At the DFT-r2SCAN level, a neutral Ti-on-In antisite defect in L21 TiCu2In (32-atom supercell) shows a mean outward shift of the defect site's first shell of neighbours of -0.063 Å and a largest shift of a host atom of 0.063 Å.